{"compound": "triclinic Ba2Sb4Si", "space_group": "#2", "method": "r²SCAN", "phonon mean-free-path at a normalised accumulated thermal conductivity of 0.5 at 300 K (Peierls–Boltzmann equation, r²SCAN) [nm]": 21.3, "four-phonon contribution to the total scattering rate of heat-carrying phonons at 300 K (BTE, r2SCAN) [%]": 8.2}